First-principles data

Compound  System  Functional  Shortest bond length from Pt to Cl [Å]  Longest bond length from Pt to Cl [Å]  Bond length from Pt to water [Å]
aqueous [PtCl3(H2O)]⁻  square planar, singlet  B3LYP-D4/C-PCM with no outer waters  2.302  2.347  2.117